First-principles data

When the reaction W-O + H2S → W-SH + H-O of one molecule with one W-O bond in amorphous WO3 (at one 1.7 Å bond picked for a low product, with the attacked W bonded to 4 O, and the leaving O to 1 W, at the transition state) is calculated with r2SCAN+rVV10 (remark: a learned potential made the glass; its cells are open ones, with large voids; the attacked bond doesn't fully break), the partial charge of the attacked tungsten from Bader analysis is 2.88 e, the Bader charge of the leaving oxygen is -0.93 e, the QTAIM charge of the molecule's S atom is -0.29 e and the net atomic charge of the transferred H from Bader analysis is 0.44 e.